First-principles data

r2SCAN+rVV10 run on (2×1)-reconstructed Si0.5Ge0.5(100) surface with each dimer atom terminated by one hydrogen atom, etch step (*Ge)(*GeH)(*Si)Si(OH) + H2O(g) → (*GeH)(*Si)Si(OH)2 + *GeH (H2O breaking the Si-Ge back bond), Si site, nearest neighbors before the step: O 1.66 Å, Si 2.36 Å, Ge 2.40 Å, Ge 2.47 Å, bond broken: 2.40 Å, cell area: 1.22 nm² (remark: one random arrangement of the alloy) finished: Si-O distance at the transition state (a bond that the reaction forms) = 1.82 Å, Ge-H distance at the transition state (a bond that the reaction forms) = 2.01 Å, scissile O–H bond length in the transition structure = 1.06 angstrom, scissile Si–Ge bond length in the transition structure = 3.17 angstrom
r2SCAN+rVV10 run on amorphous SiO2 with an OH coverage of 4.1 nm⁻², etch step (*O)Si(OH)3 + H2O(g) → *OH + Si(OH)4(g) (H2O breaking the last Si-O back bond, with a neighbouring group of the surface as the proton's relay; once the site has reacted with 1 H2O), at one SiO₄ unit with initial-state Si–O distances of 1.61, 1.62, 1.63 and 1.64 Å, lateral cell area 1.45 nm² (remark: one patch of a glass that a learned potential made; one site of one small amorphous model; the surface is metastable, as it has a lower form) finished: interatomic Si-O distance in the activated complex (bond made by the reaction) = 1.78 angstrom, O-H distance at the transition state (a bond that the reaction forms, shorter of two) = 1.09 Å, O-H distance at the transition state (a bond that the reaction forms, longer of two) = 1.31 Å, O-H distance at the transition state, a bond that the reaction breaks, shorter of two = 1.10 angstrom, r‡(O-H), longer of two cleaved bonds = 1.36 angstrom, r(Si-O) at the TS, bond broken = 2.13 angstrom